DFT results

Within PET-OMat-S (machine-learned potential), tetragonal AlHO3Sr2 (space group I4mm) (under 6 GPa) is found to have a volume of 12.5 Å³ per atom.

cubic AsIn4N3 (space group Pm-3m) was studied in HSE06 hybrid DFT (remark: doubtful: the cell and its end members may not have kept one structure), where its energy of mixing from InN and InAs in the Fm-3m structure equals 451.1 meV/atom.